compound, space group, system, theory, result
orthorhombic SnNiCuAg (010) surface, "Ama2, orthorhombic", film thickness 13.4 Å, PBEsol, mean density of states in a window of roughly ±0.2 eV centred on EF 0.490 states/eV per atom
tetragonal Bi₂CoTi₄ (101) surface, "I4/mcm, tetragonal", film thickness 6.5 Å, LDA, mean density of states in a window of roughly ±0.2 eV centred on EF 1.254 states/eV per atom
trigonal Co₃Zr₂Hf (101̄0) surface, "P3̄m1, trigonal", film thickness 7.7 Å, PBEsol, mean density of states in a window of roughly ±0.2 eV centred on EF 0.927 states/eV per atom; max. atomic spin moment ms 0.000 Bohr magnetons
monoclinic Rh₃Ir₇ (010) surface, "C2/m, monoclinic", film thickness 3.8 Å, PBEsol, mean density of states in a window of roughly ±0.2 eV centred on EF 1.995 states/eV per atom
tetragonal MoNbN (101) surface, "P4/nmm, tetragonal", film thickness 11.4 Å, r²SCAN+SOC, mean density of states in a window of roughly ±0.2 eV centred on EF 0.480 states/eV per atom
LaPdBi2, P4/nmm, "(101) surface, 8.4 Å film", PBEsol, mean density of states in a window of roughly ±0.2 eV centred on EF 0.704 states/eV per atom
rhombohedral AlSr (112̄0) surface, "R3̄m, rhombohedral", film thickness 6.7 Å, r2SCAN, mean density of states in a window of roughly ±0.2 eV centred on EF 0.762 states/eV per atom
tetragonal Cu₂RhTi (100) surface, "I4/mmm, tetragonal", film thickness 3.6 Å, WC, mean density of states in a window of roughly ±0.2 eV centred on EF 0.812 states/eV per atom